Calculated properties

Within DFT-r2SCAN, the W_Si defect in trinickel silicide [Pm-3m] is found to have a W Bader charge of 0.89 e, an atomic magnetic moment of tungsten of 0 μB, a defect relaxation volume of 5.3 Å3 and a minimum W-Ni distance of 2.48 Å.